First-principles data

[PBE] AlNbAs₂Br₂, ultrathin sheet, both in-plane lattice constants changed by -0.8% (remark: doubtful): electron affinity χ = 4.90 eV
[r2SCAN+SOC] hexagonal ZrMoN₂ [P6̄m2, No. 187]: atomic volume = 11.0 Å³ per atom
[LDA+U] monoclinic FePO₃ [C2/m, No. 12] (remark: not the ground state): maximum local spin moment = 3.576 μB
[SevenNet-l3i5 (machine-learned potential)] rhombohedral Cd₂SSe [R3m, No. 160]: atomic volume = 28.0 Å³ per atom
[PBE+D3(BJ)] Ga4Te2SeS [P3m1]: softest optical mode frequency at q = 0 (negative if unstable) = 20.07 cm⁻¹
[PBEsol] monoclinic Sc₂Ga₃Al₃N₈ [Pm, No. 6]: crystallographic density Dx = 4.359 g cm⁻³, mean NN distance = 1.932 angstrom, unit-cell edge length a = 5.584 angstrom, length of lattice vector b = 3.225 angstrom, c-axis lattice parameter = 10.41 angstrom, lattice angle β of the conventional cell = 90.00 deg
[PBEsol] rhombohedral Ge₅Si₃C₂ [R3m, No. 160], (0001) biaxial strain, ε = +3% (remark: doubtful): strain-induced change in total energy = 15.71 meV atom⁻¹
[r²SCAN] orthorhombic Ga₂Al₂SbPAs₂ [Aem2, No. 39]: longest Ga–X distance (X = first-shell neighbor) = 2.605 angstrom
[PBE] monoclinic RuPtCu₂Al₈ [C2, No. 5], (001) biaxial strain, ε = +0.5%: density of states N(E) averaged over approximately EF ± 0.4 eV = 0.454 states/eV per atom, strain-induced change in total energy = 0.321 meV atom⁻¹, half-trace of the in-plane stress tensor (compression negative) = 0.622 GPa
[rev-vdW-DF2] trigonal V₄SSeTe₆ [P3m1, No. 156]: formation energy = -0.43 eV atom⁻¹
[PBE] tetragonal Fe₂Pt₃Pd₃ [P4mm, No. 99], (001) biaxial strain, ε = -1.5%: density of states N(E) averaged over approximately EF ± 0.2 eV = 1.026 states/eV per atom, spin polarisation in the vicinity of the Fermi level = -40.31 %, maximum local spin moment = 3.269 μB, strain-induced change in total energy = 5.136 meV atom⁻¹, half-trace of the in-plane stress tensor (compression negative) = -3.778 GPa
[optB86b-vdW] orthorhombic ZrVSiGe [Pmm2, No. 25], at the lattice parameters of ZrTiSiGe: density of states N(E) averaged over approximately EF ± 0.2 eV = 0.609 states/eV per atom
[r²SCAN] tetragonal Cd₈SnSiGe₂ [I4/mmm, No. 139]: formation energy = 0.12 eV atom⁻¹
[PBE] tetragonal Sr₃HfTi₂O₉ [P4/mmm, No. 123], (001) biaxial strain, ε = -1%: calculated direct gap Eg,dir = 2.109 eV
[PBEsol] tetragonal Hf₄Sn₂SiGeO₁₆ [P4̄m2, No. 115]: atomic volume = 12.1 Å³ per atom
[LDA] monoclinic Hf₅ZrN₆ [P2/m, No. 10]: density of states N(E) averaged over approximately EF ± 0.4 eV = 0.284 states/eV per atom